DFT results

Pb1 S3 Si1 in Cmce / DFT (r2SCAN) / density 4.17 g/cm³ / energy above competing phases 13 meV/atom / cohesive energy 4.01 eV/atom
MnAsO4 in P21/c / a test of r2SCAN+U's magnetic order (no splitting calculated) / mean altermagnetic splitting in HSE06 0.000 eV